Simulation summary

| Compound | Symmetry | Case | Method | Remark | Result |
|---|---|---|---|---|---|
| Hf2VS4Te2 | - | neutral antisite vanadium on the tellurium sublattice in a sheet, 27-atom cell | HSE | doubtful | WF 5.33 eV |
| orthorhombic In3Ga5P5As3 | Pmm2, No. 25 | neutral antisite arsenic on the indium sublattice (next to 4 P), 32-atom cell, from the pure elements | GGA-PBEsol | - | defect formation energy 1.83 eV |
| cubic Na2LiRhH6 (110) surface | Fm-3m, No. 225 | 10.2 Å film | HSEsol | - | calculated E_g^dir 3.975 eV |
| orthorhombic SrCaInN (001) surface | Cmcm, No. 63 | 7.4 Å film | DFT-LDA | - | WF 2.57 eV |
| tetragonal TaPd | P4/nmm, No. 129 | arsenic dopant on a palladium site, 1 in 16 | r2SCAN+SOC | - | DOS within ~0.4 eV of E_F 0.623 states/eV per atom |
| rhombohedral Zr3TaC2N2 | R-3m, No. 166 | neutral antisite nitrogen on the carbon sublattice, 32-atom cell | HSE | - | DOS within ~0.4 eV of E_F 0.254 states/eV per atom |
| cubic Ba2P | Fd-3m, No. 227 | - | MS-PBEl | doubtful: it includes the strain energy of another functional's geometry | heat of formation -0.95 eV/atom |
| rhombohedral YHBrI | R3m, No. 160 | - | rev-vdW-DF2 | - | calculated largest energy gap near the Fermi level 3.051 eV; calculated energy separation between the highest filled and lowest empty states 3.051 eV |
| Ni3Sn4 | R-3m | - | BEEF-vdW | - | DOS within ~0.2 eV of E_F 0.385 states/eV per atom |
| hcp Ru | - | substitutional vanadium atom, 6.25% V | r²SCAN | - | lattice parameter a 2.702 angstrom; c-axis length 4.260 angstrom; ⟨d_NN⟩ (dopant site, 12-fold coordination) 2.666 angstrom; relative change in volume per atom -0.175 % |
| tetragonal Sc5SnBi4 | I4/m, No. 87 | - | PET-MAD-S 1.6 (machine-learned potential) | - | Hill-averaged shear modulus G_H 17.74 GPa; VRH-averaged elastic modulus E 48.42 GPa; C11 113.0 GPa; C12 42.83 GPa; C13 23.02 GPa; C33 132.9 GPa |
| tetragonal Cs2OsCl5Br (100) surface | I4mm, No. 107 | 14.6 Å film | GGA-PBEsol | - | DOS within ~0.2 eV of E_F 0.732 states/eV per atom; spin polarization near E_F -99.98 %; largest atomic spin magnetic moment 1.258 μB |